r2SCAN + Boltzmann transport with a constant mean free path predicts that LaAu2 (P6/mmm, #191) (r²SCAN geometry) (remark: this method missed its lab check; the lattice has imaginary phonons at 295 K in one or more functionals; the bands' parts of the mean Hall coefficient nearly cancel, so unequal scattering could change even its sign) has an effective carrier density derived from the magnitude of the averaged Hall coefficient at 295 K of 7.13 ×10²² cm⁻³ and a Hall mobility per nanometre of carrier mean free path (T = 295 K) of 0.713 cm²/Vs.
r2SCAN with spin–orbit coupling + Boltzmann transport with a constant mean free path predicts that LaCu2Ge2 (I4/mmm, #139) (r²SCAN geometry) (remark: the same calculation in r2SCAN missed its lab check) has an effective carrier density derived from the magnitude of the averaged Hall coefficient at 295 K of 1.77 ×10²² cm⁻³ and a Hall mobility per nanometre of carrier mean free path (T = 295 K) of 2.26 cm²/Vs.
LAK + Boltzmann transport with a constant mean free path predicts that 211 MAX phase V2AlC (r²SCAN geometry) (remark: the same calculation in r2SCAN missed its lab check; so anisotropic that a polycrystal's value can lie far from the mean) has an effective carrier density derived from the magnitude of the averaged Hall coefficient at 295 K of 6.01 ×10²² cm⁻³ and a Hall mobility per nanometre of carrier mean free path (T = 295 K) of 0.899 cm²/Vs.
r2SCAN + Boltzmann transport with a constant mean free path gives TlCu4S3 (P4/mmm, #123) (r²SCAN geometry) (remark: this method missed its lab check; so anisotropic that a polycrystal's value can lie far from the mean) an effective carrier density derived from the magnitude of the averaged Hall coefficient at 295 K of 0.941 ×10²² cm⁻³ and a Hall mobility per nanometre of carrier mean free path (T = 295 K) of 2.34 cm²/Vs.
PBEsol + Boltzmann transport with a constant mean free path predicts that Chevrel phase LuMo6S8 (r²SCAN geometry) (remark: the same calculation in r2SCAN missed its lab check; so anisotropic that a polycrystal's value can lie far from the mean) has an effective carrier density derived from the magnitude of the averaged Hall coefficient at 295 K of 0.341 ×10²² cm⁻³ and a Hall mobility per nanometre of carrier mean free path (T = 295 K) of 3.91 cm²/Vs.
r2SCAN with spin–orbit coupling + Boltzmann transport with a constant mean free path predicts that Nb3Al2C (P4132, #213) (r²SCAN geometry) (remark: the same calculation in r2SCAN missed its lab check) has an effective carrier density derived from the magnitude of the averaged Hall coefficient at 295 K of 0.469 ×10²² cm⁻³ and a Hall mobility per nanometre of carrier mean free path (T = 295 K) of 3.72 cm²/Vs.
PBEsol + Boltzmann transport with a constant mean free path predicts that Pt3Ga7 (Im-3m, #229) (r²SCAN geometry) (remark: the same calculation in r2SCAN missed its lab check; the mean Hall coefficient's sign depends on the scattering that is assumed) has an effective carrier density derived from the magnitude of the averaged Hall coefficient at 295 K of 2.34 ×10²² cm⁻³ and a Hall mobility per nanometre of carrier mean free path (T = 295 K) of 1.55 cm²/Vs.
HSE06 + Boltzmann transport with a constant mean free path gives Na2Tl (C2221, #20) (r2SCAN cell and atomic positions, with b > c > a) (remark: the same calculation in r2SCAN missed its lab check; its Fermi surface is small, so slight doping could change this greatly) an effective carrier density derived from the magnitude of the averaged Hall coefficient at 295 K of 0.0748 ×10²² cm⁻³ and a Hall mobility per nanometre of carrier mean free path (T = 295 K) of 4.83 cm²/Vs.
PBEsol + Boltzmann transport with a constant mean free path gives mitrofanovite Pt3Te4 (R-3m, #166) (r²SCAN geometry) (remark: the same calculation in r2SCAN missed its lab check; without dispersion, so weakly bound layers or chains may lie too far apart; so anisotropic that a polycrystal's value can lie far from the mean) an effective carrier density derived from the magnitude of the averaged Hall coefficient at 295 K of 1.85 ×10²² cm⁻³ and a Hall mobility per nanometre of carrier mean free path (T = 295 K) of 1.62 cm²/Vs.
HSE06 + Boltzmann transport with a constant mean free path predicts that B33 ZrPd (r2SCAN cell and atomic positions, with b > c > a) (remark: the same calculation in r2SCAN missed its lab check; the lattice has imaginary phonons at 295 K in one or more functionals) has an effective carrier density derived from the magnitude of the averaged Hall coefficient at 295 K of 2.52 ×10²² cm⁻³ and a Hall mobility per nanometre of carrier mean free path (T = 295 K) of 1.34 cm²/Vs.
r2SCAN with spin–orbit coupling + Boltzmann transport with a constant mean free path gives ScNi2In (Fm-3m) (r2SCAN structure) (remark: the same calculation in r2SCAN missed its lab check) an effective carrier density derived from the magnitude of the averaged Hall coefficient at 295 K of 6.14 ×10²² cm⁻³ and a Hall mobility per nanometre of carrier mean free path (T = 295 K) of 1.10 cm²/Vs.
r2SCAN with spin–orbit coupling + Boltzmann transport with a constant mean free path gives ScRh6P4 (P-6) (r2SCAN structure) (remark: the same calculation in r2SCAN missed its lab check; so anisotropic that a polycrystal's value can lie far from the mean) an effective carrier density derived from the magnitude of the averaged Hall coefficient at 295 K of 1.33 ×10²² cm⁻³ and a Hall mobility per nanometre of carrier mean free path (T = 295 K) of 1.44 cm²/Vs.
r2SCAN with spin–orbit coupling + Boltzmann transport with a constant mean free path gives ZrCuSi2 (P4/nmm, #129) (r²SCAN geometry) (remark: the same calculation in r2SCAN missed its lab check) an effective carrier density derived from the magnitude of the averaged Hall coefficient at 295 K of 1.26 ×10²² cm⁻³ and a Hall mobility per nanometre of carrier mean free path (T = 295 K) of 3.21 cm²/Vs.
PBEsol + Boltzmann transport with a constant mean free path predicts that Pd7Ga3 (C2/m) (r2SCAN structure, axes b < c < a) (remark: the same calculation in r2SCAN missed its lab check; so anisotropic that a polycrystal's value can lie far from the mean) has an effective carrier density derived from the magnitude of the averaged Hall coefficient at 295 K of 10.0 ×10²² cm⁻³ and a Hall mobility per nanometre of carrier mean free path (T = 295 K) of 0.316 cm²/Vs.
LAK + Boltzmann transport with a constant mean free path gives Y2Cu2In (P4/mbm, #127) (r²SCAN geometry) (remark: the same calculation in r2SCAN missed its lab check) an effective carrier density derived from the magnitude of the averaged Hall coefficient at 295 K of 4.10 ×10²² cm⁻³ and a Hall mobility per nanometre of carrier mean free path (T = 295 K) of 1.15 cm²/Vs.
HSE06 + Boltzmann transport with a constant mean free path gives BaNi2P2 (I4/mmm, #139) (r²SCAN geometry) (remark: the same calculation in r2SCAN missed its lab check; so anisotropic that a polycrystal's value can lie far from the mean) an effective carrier density derived from the magnitude of the averaged Hall coefficient at 295 K of 8.76 ×10²² cm⁻³ and a Hall mobility per nanometre of carrier mean free path (T = 295 K) of 0.644 cm²/Vs.
r2SCAN + Boltzmann transport with a constant mean free path gives Ca7Ni4Sn13 (P4/m, #83) (r²SCAN geometry) (remark: this method missed its lab check; so anisotropic that a polycrystal's value can lie far from the mean) an effective carrier density derived from the magnitude of the averaged Hall coefficient at 295 K of 0.507 ×10²² cm⁻³ and a Hall mobility per nanometre of carrier mean free path (T = 295 K) of 4.31 cm²/Vs.
HSE06 + Boltzmann transport with a constant mean free path gives covellite CuS (P63/mmc, #194) (r²SCAN geometry) (remark: the same calculation in r2SCAN missed its lab check; so anisotropic that a polycrystal's value can lie far from the mean) an effective carrier density derived from the magnitude of the averaged Hall coefficient at 295 K of 1.30 ×10²² cm⁻³ and a Hall mobility per nanometre of carrier mean free path (T = 295 K) of 2.18 cm²/Vs.
PBEsol + Boltzmann transport with a constant mean free path gives Nb3Be2 (P4/mbm, #127) (r²SCAN geometry) (remark: the same calculation in r2SCAN missed its lab check) an effective carrier density derived from the magnitude of the averaged Hall coefficient at 295 K of 3.25 ×10²² cm⁻³ and a Hall mobility per nanometre of carrier mean free path (T = 295 K) of 2.04 cm²/Vs.
r2SCAN + Boltzmann transport with a constant mean free path gives η-AuSn4 (Ccce, #68) (structure optimized with r2SCAN, axes chosen so that b > a > c) (remark: this method missed its lab check; the bands' parts of the mean Hall coefficient nearly cancel, so unequal scattering could change even its sign) an effective carrier density derived from the magnitude of the averaged Hall coefficient at 295 K of 19.6 ×10²² cm⁻³ and a Hall mobility per nanometre of carrier mean free path (T = 295 K) of 0.222 cm²/Vs.
r2SCAN + Boltzmann transport with a constant mean free path gives Pb2Bi2Te5 (P-3m1, #164) (r²SCAN geometry) (remark: this method missed its lab check; without dispersion, so weakly bound layers or chains may lie too far apart; its Fermi surface is small, so slight doping could change this greatly; it has a gap, or nearly one, in some functional, so may be no metal; the bands' parts of the mean Hall coefficient nearly cancel, so unequal scattering could change even its sign; so anisotropic that a polycrystal's value can lie far from the mean) an effective carrier density derived from the magnitude of the averaged Hall coefficient at 295 K of 0.0342 ×10²² cm⁻³ and a Hall mobility per nanometre of carrier mean free path (T = 295 K) of 5.47 cm²/Vs.
PBEsol + Boltzmann transport with a constant mean free path gives Ag2ScAl (Fm-3m) (r2SCAN structure) (remark: the same calculation in r2SCAN missed its lab check) an effective carrier density derived from the magnitude of the averaged Hall coefficient at 295 K of 2.19 ×10²² cm⁻³ and a Hall mobility per nanometre of carrier mean free path (T = 295 K) of 2.08 cm²/Vs.
r2SCAN + Boltzmann transport with a constant mean free path predicts that ScRu6P4 (P-6m2, #187) (r²SCAN geometry) (remark: this method missed its lab check; the bands' parts of the mean Hall coefficient nearly cancel, so unequal scattering could change even its sign; so anisotropic that a polycrystal's value can lie far from the mean) has an effective carrier density derived from the magnitude of the averaged Hall coefficient at 295 K of 14.2 ×10²² cm⁻³ and a Hall mobility per nanometre of carrier mean free path (T = 295 K) of 0.218 cm²/Vs.
LAK + Boltzmann transport with a constant mean free path gives Nb7B6C3 (Cmmm, #65) (r2SCAN cell and atomic positions, with b > c > a) (remark: the same calculation in r2SCAN missed its lab check; so anisotropic that a polycrystal's value can lie far from the mean) an effective carrier density derived from the magnitude of the averaged Hall coefficient at 295 K of 1.04 ×10²² cm⁻³ and a Hall mobility per nanometre of carrier mean free path (T = 295 K) of 2.39 cm²/Vs.